NbW2AlN4 in P3m1; PET-OMat-S (machine-learned potential); volume 12 Å³ per atom
PdKCsCl4 in No. 47, +3% biaxial strain in the (001) plane; BEEF-vdW; volume 37 Å³ per atom
CuPt in No. 129; PET-OMAD-S (machine-learned potential); volume 13 Å³ per atom
YRu2P2 in I4/mmm; rSCAN; volume 16 Å³ per atom